[RPBE//r2SCAN+rVV10] clean (10-10) facet of wurtzite-phase ZnO, reaction Si2Cl6 → SiCl3* + SiCl3* (dissociative adsorption; SiCl3 = trichlorosilyl), surface cell area 1.34 nm² (remark: not checked against measurements): precursor-state adsorption energy before reaction (negative = bound) = -0.12 eV, overall reaction energy, from the separated reactants to the product = -0.90 eV
[r2SCAN+rVV10] clean InN(11-20), reaction C3H8(g) → CH(CH3)2* + H* (dissociative adsorption; CH(CH3)2 goes to the In atom and H to the N atom) at two bonded surface atoms (bare In and bare N), 1.40 nm² cell (remark: not checked against measurements): precursor-state adsorption energy before reaction (negative = bound) = -0.51 eV, E(product, best site found) − E(separated reactants) = -1.08 eV
[rev-vdW-DF2//r2SCAN+rVV10] H-covered Si₀.₅Ge₀.₅(100) surface (2×1, 1 H on each dimer atom), etch step (*GeH)(*Si)2Si(OH) + H2O(g) → (*GeH)(*Si)Si(OH)2 + *SiH (H2O breaking the Si-Si back bond), Si site with initial bond lengths Si–O 1.66 Å, Si–Si 2.35 and 2.36 Å, Si–Ge 2.47 Å, cleavage of the 2.36 Å bond, 1.22 nm² surface cell (remark: not checked against measurements; one random arrangement of the alloy): adsorption energy of the pre-reaction complex (negative if exothermic) = -0.47 eV, energy of the product state with respect to the non-interacting reactants = -0.39 eV
[HSE06-D3(BJ)//r2SCAN+rVV10 with a ωB97M-V cluster correction] Si(110) surface with each topmost Si atom bonded to one H atom, etch step (*Si)(*SiH)2Si• + IF5(g) → (*Si)(*SiH)2SiF + IF4(g) (the dangling bond taking F from IF5), 1.25 nm² supercell (remark: not checked against measurements): adsorption energy of the pre-reaction complex (negative if exothermic) = -0.37 eV, ΔE (separated reactants → separated products) = -1.82 eV
[r2SCAN+rVV10] 4H-SiC(11-20) with hydrogen surface termination, reaction CH4(g) + H* → CH3* + H2(g) (exchange with a surface group; the two bonds swap partners) at a surface Si atom, 1.07 nm² surface cell (remark: not checked against measurements): energy of adsorption of the unreacted species (exothermic taken as negative) = -0.13 eV, ΔE_rxn (separated reactants → separated products) = 0.30 eV, energy change on going from infinitely separated reactants to surface-bound products, before any desorb = 0.26 eV, energy cost of releasing the product molecule from the surface into the gas phase = 0.04 eV
[HSE06-D3(BJ)//r2SCAN+rVV10 with a ωB97M-V cluster correction] α-quartz SiO2(10-10) with 7.6 vicinal silanols per nm², etch step (*O)3SiF + HCl(g) → (*O)2SiClF + *OH (HCl breaking the Si-O back bond), 1.31 nm² cell (remark: not checked against measurements): adsorption energy of the pre-reaction complex (negative if exothermic) = -0.50 eV, energy of the product state with respect to the non-interacting reactants = 0.26 eV
[HSE06-D3(BJ)//r2SCAN+rVV10] clean GaAs(110) surface, etch step *Ga + *AsH2 + HBr(g) → *Ga-Br + AsH3(g) (HBr turning AsH2 into AsH3; once the site has reacted with 2 HBr), 1.35 nm² supercell (remark: not checked against measurements): adsorption energy of the pre-reaction complex (negative if exothermic) = -0.75 eV, ΔE (separated reactants → separated products) = -0.09 eV, E(separated products) − E(separated reactants) at the best site found = -0.54 eV, final-state energy relative to the separated reactants (products still adsorbed) = -1.31 eV
[RPBE//r2SCAN+rVV10] otherwise hydrogen-covered GaN(0001) surface, reaction H2O(g) + C2H5* → OH* + C2H6(g) (exchange with a surface group; the molecule's H atom bonds to the surface group's C atom, and the rest of the molecule stays on the surface) at a surface Ga atom, 0.75 ML H coverage, H on an adjacent Ga, 1.05 nm² surface cell (remark: not checked against measurements): precursor-state adsorption energy before reaction (negative = bound) = -0.70 eV, ΔE_rxn from the separated reactants to the separated products = -0.87 eV, reaction energy excluding product desorption (separated reactants to adsorbed products) = -0.67 eV, E_des (product) = -0.21 eV
[rev-vdW-DF2//r2SCAN+rVV10] amorphous Si₃N₄ substrate covered with NH₂ at 4.3 per nm² and NH at 4.3 per nm², etch step (*N)3SiF + HF(g) → (*N)2SiF2 + *NH (HF breaking the Si-N back bond, with a neighbouring group of the surface as the proton's relay), site: Si, initial bonds: F 1.60 Å, N 1.73 Å, N 1.76 Å, N 1.78 Å, bond broken: 1.78 Å, cell area: 1.16 nm² (remark: not checked against measurements; one patch of a glass that a learned potential made; one site of one small amorphous model; the surface is metastable, as it has a lower form): adsorption energy of the pre-reaction complex (negative if exothermic) = -0.81 eV
[HSE06-D3(BJ)//r2SCAN+rVV10] LiF(100), ligand transfer F* + SiF2Cl2 → Cl* + SiF3Cl, which hands Cl to a top Li atom (originally bonded to 5 F), surface unit cell of 1.18 nm² (remark: not checked against measurements): adsorption energy of the unreacted molecule (negative = exothermic) = -0.55 eV, ΔE_rxn (separated reactants → separated products) = -0.38 eV, E(adsorbed products) − E(separated reactants) = -0.76 eV, reaction energy of the product desorption step = 0.38 eV
[r2SCAN+rVV10] (0001) surface of α-Al₂O₃, hydroxylated with 15.3 bridging OH per nm², reaction O-SiH3* + H2O → O-SiH2(OH)* + H2 (co-reactant's ligand exchange; following O-H* + SiH3(NiPr2) → O-SiH3* + HNiPr2; the grafted Si is bonded to one O of the surface), 1.37 nm² surface cell (remark: not checked against measurements): energy of adsorption of the unreacted species (exothermic taken as negative) = -0.68 eV, ΔE_rxn (separated reactants → separated products) = -1.22 eV, energy change on going from infinitely separated reactants to surface-bound products, before any desorb = -1.30 eV, energy cost of releasing the product molecule from the surface into the gas phase = 0.08 eV
[RPBE//r2SCAN+rVV10] Ge(110) surface covered with adsorbed chlorine, reaction GeCl2(g) + Cl* → GeCl3* (insertion in a surface bond) at a surface Ge atom, surface cell area 1.36 nm² (remark: not checked against measurements; includes the strain of a crowded layer): precursor-state adsorption energy before reaction (negative = bound) = 0.14 eV, overall reaction energy, from the separated reactants to the product = 1.98 eV
[ωB97M-V//r2SCAN+rVV10] 5-fold site on the ScF₃(100) surface, ligand transfer F* + TiCl4 → Cl* + TiFCl3, which hands Cl to a top Sc atom (originally bonded to 5 F; already with 2 Cl in place of as many F), surface unit cell of 1.62 nm² (remark: not checked against measurements): adsorption energy of the unreacted molecule (negative = exothermic) = -1.27 eV
[RPBE//r2SCAN+rVV10] a-InGaZnO₄ surface with an areal OH density of 6.9 × 10¹⁴ cm⁻², reaction OH* + MeOH → OMe* + H2O (surface group's replacement), 1.16 nm² surface cell (remark: not checked against measurements; one patch of a glass that a learned potential made): energy of adsorption of the unreacted species (exothermic taken as negative) = -0.19 eV, ΔE_rxn (separated reactants → separated products) = 0.27 eV, reaction energy at the best site found, after byproduct desorption and relative to the separated reactants = 0.16 eV, energy change on going from infinitely separated reactants to surface-bound products, before any desorb = 0.16 eV, energy cost of releasing the product molecule from the surface into the gas phase = 0.10 eV
[RPBE//r2SCAN+rVV10] a-Ta₂O₅ surface with an areal OH density of 4.7 × 10¹⁴ cm⁻², reaction O-TiCl3* + H2O → O-TiCl2(OH)* + HCl (co-reactant's ligand exchange; following O-H* + TiCl4 → O-TiCl3* + HCl; the grafted Ti is bonded to two O and one OH of the surface), 1.27 nm² surface cell (remark: not checked against measurements; one patch of a glass that a learned potential made): energy of adsorption of the unreacted species (exothermic taken as negative) = -0.37 eV, ΔE_rxn (separated reactants → separated products) = 0.15 eV, reaction energy at the best site found, after byproduct desorption and relative to the separated reactants = 0.05 eV, energy change on going from infinitely separated reactants to surface-bound products, before any desorb = 0.00 eV, energy cost of releasing the product molecule from the surface into the gas phase = 0.16 eV
[ωB97M-V//r2SCAN+rVV10] bare monoclinic HfO₂(-111), reaction Ta(NMe2)5 → Ta(NMe2)4* + NMe2* (dissociative adsorption), surface cell area 1.31 nm² (remark: not checked against measurements): precursor-state adsorption energy before reaction (negative = bound) = -2.51 eV, overall reaction energy, from the separated reactants to the product = -2.36 eV, E(product, best site found) − E(separated reactants) = -3.96 eV
[RPBE//r2SCAN+rVV10] bare β-Ga2O3(010), etch step *Ga + *OH + HBr(g) → *Ga-Br + H2O(g) (HBr turning OH into H2O; once the site has reacted with 1 HBr), 1.37 nm² cell (remark: not checked against measurements; the surface is metastable, as it has a lower form): adsorption energy of the pre-reaction complex (negative if exothermic) = -0.07 eV, ΔE (separated reactants → separated products) = 0.01 eV, final-state energy relative to the separated reactants (products still adsorbed) = -0.63 eV
[r2SCAN+rVV10] clean RuO₂(110), reaction WF6 → WF5* + F* (dissociative adsorption), surface cell area 1.18 nm² (remark: not checked against measurements; r2SCAN+rVV10's magnetism here may be an artefact): precursor-state adsorption energy before reaction (negative = bound) = -1.49 eV, overall reaction energy, from the separated reactants to the product = -1.89 eV, E(product, best site found) − E(separated reactants) = -2.29 eV
[ωB97M-V//r2SCAN+rVV10] bare α-MoO3(010), ligand transfer O* + GeF4 → O-GeF3* + F*, which hands F to a top Mo atom (originally bonded to 6 O), 1.29 nm² cell (remark: not checked against measurements; the slab may be too thin): adsorption energy of the unreacted molecule (negative = exothermic) = -0.36 eV, reaction energy ΔE_r from the isolated reactants to the product = 0.42 eV
[r2SCAN+rVV10] LaF₃(0001), ligand transfer F* + SnCl4 → Cl* + SnFCl3, which hands Cl to a top La atom (originally bonded to 9 F), surface unit cell of 1.33 nm² (remark: not checked against measurements): adsorption energy of the unreacted molecule (negative = exothermic) = -1.29 eV, ΔE_rxn (separated reactants → separated products) = 0.17 eV, E(adsorbed products) − E(separated reactants) = -1.19 eV, reaction energy of the product desorption step = 1.36 eV
[HSE06-D3(BJ)//r2SCAN+rVV10] clean MgO(100), reaction ZnEt2 → ZnEt* + Et* (dissociative adsorption), surface cell area 1.41 nm² (remark: not checked against measurements): precursor-state adsorption energy before reaction (negative = bound) = -1.18 eV
[RPBE//r2SCAN+rVV10] otherwise uncovered (10-10) surface of AlN, reaction Ga(C2H5)3(g) + NH2* → NH(Ga(C2H5)2)* + C2H6(g) (exchange with a surface group; the two bonds swap partners) at a surface Al atom, adjacent N-H group, surface supercell of 1.23 nm² (remark: not checked against measurements): precursor-state adsorption energy before reaction (negative = bound) = -0.56 eV, ΔE_rxn from the separated reactants to the separated products = -0.41 eV, reaction energy excluding product desorption (separated reactants to adsorbed products) = -0.23 eV, E_des (product) = -0.18 eV
[ωB97M-V//r2SCAN+rVV10] hydroxylated monoclinic ZrO₂(-111) with 2.3 terminal OH, 2.3 bridging OH and 2.3 H₂O per nm², reaction O-H* + Ti(NMe2)4 → O-Ti(NMe2)3* + HNMe2 (first ligand exchange), surface cell area 1.33 nm² (remark: not checked against measurements): precursor-state adsorption energy before reaction (negative = bound) = -1.00 eV, ΔE_rxn from the separated reactants to the separated products = -1.34 eV, E(separated products, best site found) − E(separated reactants) = -2.36 eV, reaction energy excluding product desorption (separated reactants to adsorbed products) = -1.46 eV, E_des (product) = 0.12 eV
[HSE06-D3(BJ)//r2SCAN+rVV10] (110)-oriented α-PdCl₂, ligand transfer Cl* + Hacac → acac* + HCl, which hands acac to a top Pd atom (originally bonded to 4 Cl), surface unit cell of 1.55 nm² (remark: not checked against measurements): adsorption energy of the unreacted molecule (negative = exothermic) = -0.70 eV, E(adsorbed products) − E(separated reactants) = 2.15 eV, energy of the separated products relative to the separated reactants, in the most stable surface configuration found = 1.23 eV
[HSE06-D3(BJ)//r2SCAN+rVV10] fluorinated bixbyite Y₂O₃(111) with 3.1 F/nm², ligand transfer F* + TiCl4 → Cl* + TiFCl3, which hands Cl to a top Y atom (originally bonded to 3 O and 3 F), surface unit cell of 1.94 nm² (remark: not checked against measurements; the reagent may bind far more strongly at the surface's O): adsorption energy of the unreacted molecule (negative = exothermic) = -2.89 eV
[r2SCAN+rVV10] hydroxylated anatase TiO2(001), with 4.7 terminal OH per nm², reaction O-TiI3* + H2O → O-TiI2(OH)* + HI (co-reactant's ligand exchange; following O-H* + TiI4 → O-TiI3* + HI; the grafted Ti is bonded to one O and one OH of the surface), 1.28 nm² cell (remark: not checked against measurements): precursor-state adsorption energy before reaction (negative = bound) = -1.01 eV, ΔE_rxn from the separated reactants to the separated products = -0.03 eV, E(separated products, best site found) − E(separated reactants) = -0.34 eV, reaction energy excluding product desorption (separated reactants to adsorbed products) = -0.04 eV, E_des (product) = 0.00 eV
[RPBE//r2SCAN+rVV10] otherwise H-saturated Ge(001)(2×1), reaction NH3(g) → NH2* + H* (dissociative adsorption; NH2 goes to the Ge atom and H to the Sn atom) at the two atoms of one dimer (bare Ge and bare Sn), surface cell area 2.56 nm² (remark: not checked against measurements): precursor-state adsorption energy before reaction (negative = bound) = -0.64 eV, overall reaction energy, from the separated reactants to the product = -0.07 eV
[RPBE//r2SCAN+rVV10] clean TiN(100), reaction SiH2I2 → SiH2I* + I* (dissociative adsorption), surface cell area 1.16 nm² (remark: not checked against measurements; its electronic state is in doubt): precursor-state adsorption energy before reaction (negative = bound) = -1.09 eV, overall reaction energy, from the separated reactants to the product = -0.95 eV
[HSE06-D3(BJ)//r2SCAN+rVV10] HfF₄(100), ligand transfer F* + TiCl4 → Cl* + TiFCl3, which hands Cl to a top Hf atom (originally bonded to 6 F; already with 1 Cl in place of as many F), surface unit cell of 1.52 nm² (remark: not checked against measurements): adsorption energy of the unreacted molecule (negative = exothermic) = -0.84 eV, ΔE_rxn (separated reactants → separated products) = 0.25 eV, E(adsorbed products) − E(separated reactants) = -0.39 eV, reaction energy of the product desorption step = 0.64 eV
[rev-vdW-DF2//r2SCAN+rVV10] clean ZrN(100), etch step CF4(g) → CF3 (on 2 Zr) + F (on 1 Zr) (CF4 breaking its C-F bond), surface unit cell of 1.36 nm² (remark: not checked against measurements; its electronic state is in doubt): adsorption energy of the unreacted molecule (negative = exothermic) = -0.21 eV, reaction energy ΔE_r from the isolated reactants to the product = -3.39 eV
[RPBE//r2SCAN+rVV10] a-Si₂N₂O with coverages of 1.7 nm⁻² for NH₂, 3.4 nm⁻² for OH and 3.4 nm⁻² for NH, etch step (*NH)(*O)SiF2 + HCl(g) → (*O)SiClF2···*NH2 (HCl adding across the Si-N back bond; once the site has reacted with 1 HF), before the step, the reacting Si has bonded neighbors F at 1.58 and 1.60 Å, O at 1.62 Å and N at 1.68 Å, simulation cell area 1.18 nm² (remark: not checked against measurements; a proton is already shared or passed in the adsorbed state; one patch of a glass that a learned potential made; one site of one small amorphous model; the surface is metastable, as it has a lower form): adsorption energy of the pre-reaction complex (negative if exothermic) = -0.41 eV
[RPBE//r2SCAN+rVV10] clean GaP(110), etch step *Ga + *PH2 + HBr(g) → *Ga-Br + PH3(g) (HBr turning PH2 into PH3; once the site has reacted with 2 HBr), surface unit cell of 1.25 nm² (remark: not checked against measurements): adsorption energy of the unreacted molecule (negative = exothermic) = 0.11 eV, ΔE_rxn (separated reactants → separated products) = 0.15 eV, best-site net reaction energy including product desorption, relative to the separated reactants = -0.94 eV, E(adsorbed products) − E(separated reactants) = 0.13 eV